DFT results

crystal, symmetry, theory, theoretical band gap [eV]
orthorhombic Ba2AlAsSe5, Pnma, HSE06, 2.90
Li2Ce2O2TeSe, P4mm, HSE06, 2.69